DFT-r2SCAN predicts that Se_Si at the 60° perfect dislocation in silicon (Si) in #227 (Burgers vector 1/2⟨110⟩, line along ⟨110⟩, glide plane (111), core structure: glide set, with a 5/7 ring and its core atoms paired along the line, one defect per 15.4 Å of line) has a nearest-neighbor distance of Se at the dislocation core, charge state 0 of 2.32 Å, a Löwdin charge on Se at the dislocation core in charge state 0 of -0.07 e, a distance of the lowest-energy site from the dislocation core centre, charge state 0 of 0.8 Å and an excess Voronoi cell volume in the defect-free core at its preferred segregation site (charge state 0) of 2.6 %.